Computed values

PBEsol predicts that CsRbK4O2Cl2 (P4/m, #83) (remark: doubtful: the cell and its end members may not have kept one structure) has a formation energy referenced to the P4/mbm phases of RbK2OCl and CsK2OCl of 2.713 meV/atom.